[Cd(NH2OH)2(H2O)5]2+ in water, distorted pentagonal bipyramidal, singlet, ligand bound by 1 O on N and 1 amine N, protonated at O on N and amine N; ligand, in any protonation state: hydroxylamine by ωB97M-V/SMD//B3LYP-D4 with no outer waters -> Wiberg bond index (WBI) for Cd–N(amine) 0.18, Wiberg bond order from Cd to the ligand's O on N 0.08, lowest Wiberg index between cadmium and an aqua ligand 0.06, highest Wiberg bond index (WBI) between Cd and a coordinated water molecule 0.11
aqueous [Cd(NH2OH)(H2O)5]²⁺, octahedral, singlet, ligand bound by 1 amine N, protonated at O on N; ligand, in any protonation state: hydroxylamine by ωB97M-V/SMD//B3LYP-D4 with no outer waters -> Wiberg bond index (WBI) for Cd–N(amine) 0.16, lowest Wiberg index between cadmium and an aqua ligand 0.10, highest Wiberg bond index (WBI) between Cd and a coordinated water molecule 0.11
[Cd(NH2OH)(OH)(H2O)4]⁺(aq), octahedral, singlet, ligand bound by 1 amine N, protonated at O on N; ligand, in any protonation state: hydroxylamine by ωB97M-V/SMD//B3LYP-D4 with no outer waters -> Wiberg bond index (WBI) for Cd–N(amine) 0.14, Wiberg bond order of the Cd–hydroxide bond 0.19, lowest Wiberg index between cadmium and an aqua ligand 0.08, highest Wiberg bond index (WBI) between Cd and a coordinated water molecule 0.10